First-principles data

r²SCAN + Landauer transport run on O solute at the (11-21)[1-100] STGB in hcp Ru, at interstitial sites, 2.39 atoms nm⁻² of solute (remark: this method missed its lab check on pure metals' clean boundaries) finished: specific resistance added to the clean boundary's = 0.163 fΩ m², specific resistance = 0.559 fΩ m², mean electron reflection probability = 46.7 %, Landauer conductance per area = 0.8353 ×10¹⁵ S/m²
r²SCAN + Landauer transport run on P substituting for Ti at the (113) twin boundary in C54 TiSi2, 2.79 solute atoms per nm², with a the shortest axis and c the longest (remark: this method missed its lab check on pure metals' clean boundaries; may not be converged) finished: specific resistance added to the clean boundary's = 0.73 fΩ m², specific resistance = 2.40 fΩ m², mean electron reflection probability = 59.0 %, Landauer conductance per area = 0.2460 ×10¹⁵ S/m²
PBEsol + Landauer transport run on B at the Σ11 (113)[1-10] symmetric tilt grain boundary in fcc Ir, interstitial, 2.72 solute atoms per nm² (remark: the same calculation in r2SCAN missed its lab check on pure metals' clean boundaries; may not be converged) finished: specific resistance added to the clean boundary's = 0.006 fΩ m², specific resistance = 0.284 fΩ m², mean electron reflection probability = 36.8 %, Landauer conductance per area = 1.296 ×10¹⁵ S/m²
LAK + Landauer transport run on P substituting for Al at the Σ11 (113)[1-10] symmetric tilt grain boundary in L12 Al3Sc, boundary loaded with 0.9 solute atoms per nm² (remark: the same calculation in r2SCAN missed its lab check on pure metals' clean boundaries; may not be converged) finished: specific resistance added to the clean boundary's = -0.070 fΩ m², specific resistance = 1.71 fΩ m², mean electron reflection probability = 49.3 %, Landauer conductance per area = 0.2893 ×10¹⁵ S/m²
LAK + Landauer transport run on Ta at the Σ3 (112)[1-10] symmetric tilt grain boundary (coherent twin) in bcc Mo, substituting for Mo, 8.22 solute atoms per nm² (remark: the same calculation in r2SCAN missed its lab check on pure metals' clean boundaries; the solute hardly binds there; the solute's site lies off the boundary plane; may not be converged) finished: specific resistance added to the clean boundary's = 0.265 fΩ m², specific resistance = 0.941 fΩ m², mean electron reflection probability = 52.0 %, Landauer conductance per area = 0.5527 ×10¹⁵ S/m²
PBEsol + Landauer transport run on S at the Σ27 (115)[1-10] symmetric tilt grain boundary in fcc Cu, substituted for Cu, areal solute concentration 1.0 atoms/nm² (remark: the same calculation in r2SCAN missed its lab check on pure metals' clean boundaries; may depend on the cell's size; may not be converged; the boundary changed form in its last relaxation) finished: specific resistance added to the clean boundary's = 0.125 fΩ m², specific resistance = 0.246 fΩ m², mean electron reflection probability = 21.8 %, Landauer conductance per area = 0.8859 ×10¹⁵ S/m²
LDA + Landauer transport run on Mn at the Σ5 (210)[001] symmetric tilt grain boundary in fcc Rh, substituting for Rh, 6.19 solute atoms per nm² (remark: the same calculation in r2SCAN missed its lab check on pure metals' clean boundaries; what a magnetic solute adds depends strongly on the functional; may not be converged) finished: specific resistance added to the clean boundary's = 0.207 fΩ m², specific resistance = 0.524 fΩ m², mean electron reflection probability = 55.1 %, Landauer conductance per area = 1.053 ×10¹⁵ S/m²
PBEsol + Landauer transport run on Si substituting for Al at the Σ7 (321)[-111] symmetric tilt grain boundary in CsCl-type NiAl, 1.09 solute atoms per nm² (remark: the same calculation in r2SCAN missed its lab check on pure metals' clean boundaries; may not be converged) finished: specific resistance added to the clean boundary's = 0.029 fΩ m², specific resistance = 0.738 fΩ m², mean electron reflection probability = 43.6 %, Landauer conductance per area = 0.5907 ×10¹⁵ S/m²